Computed values

tetragonal In<sub>2</sub>GaAlN<sub>4</sub> (space group #82), neutral indium on the gallium site (In<sub>Ga</sub>), 32-site supercell, all Δμ = 0 relative to the elemental phases by PBE+D3(BJ) (remark: doubtful: it includes the strain energy of another functional's geometry) => formation enthalpy 1.43 eV
Al4TaNb3O16 (space group Immm), neutral Nb-on-Al antisite (site 2 of 2), 24-atom cell, from the pure elements by PBEsol => formation enthalpy 1.40 eV
monoclinic SnGe<sub>4</sub>SeTe<sub>4</sub> (space group #8), neutral selenium on the germanium site (Se<sub>Ge</sub>) (site 3 of 4), 30-site supercell, all Δμ = 0 relative to the elemental phases by PET-OMAD-S (machine-learned potential) (remark: doubtful: it includes the strain energy of another functional's geometry) => formation enthalpy 0.91 eV
InSb3Se3Te3 (space group P1), neutral Te vacancy (next to 2 In and 1 Sb), 30-atom cell, from the pure elements by PET-MAD-S 1.6+D3(BJ) (machine-learned potential) => formation enthalpy 1.46 eV